crystal; space group; case; experiment; method; calculated bandgap energy [eV]
alpha-quartz SiO₂; -; (0001) surface plane, 9.1 Å thin film; bulk SiO2 (quartz, P3121): band gap = 9.0 eV (approximate); HSE06@PBE; 5.64
hafnium zirconium selenide (Hf₂ZrSe₆); P3̄1m, #162; two-dimensional crystal, 2-layer; -; HSE06@PBE; 1.14
α-Ga₂O₃; -; -; band gap = 5.1 eV (α, corundum); HSE06@PBE; 4.40
ordered In₀.₂Al₀.₈P₀.₅As₀.₅; Cm, #8; -; -; HSE06@PBE; 1.84